Ga-Zn-O in the amorphous phase (Ga:Zn at. ratio 1:2), Zn atom (bonded to 4 O at 1.92 to 2.08 Å), non-defective cell, melt-quench realization 3 by DFT-r2SCAN (remark: such values missed their lab check; a learned potential made the glass) → quadrupole coupling C_Q of ⁶⁷Zn 20.0 MHz, field-gradient asymmetry η 0.64
Ga-Zn-O in the amorphous phase (Ga:Zn at. ratio 1:5), Zn atom (neighbours O at 1.77 and 1.80 Å; nearest metal Zn at 2.86 Å; 2.45 Å from the defect) at an O vacancy (charge +2; the missing O was bonded to 1 Ga and 2 Zn; nearest metals Ga at 1.8 Å, Zn at 2.1 Å, Zn at 2.5 Å, Zn at 3.2 Å and Zn at 3.6 Å) by DFT-r2SCAN (remark: such values missed their lab check; a learned potential made the glass) → quadrupole coupling C_Q of ⁶⁷Zn -61.0 MHz, field-gradient asymmetry η 0.17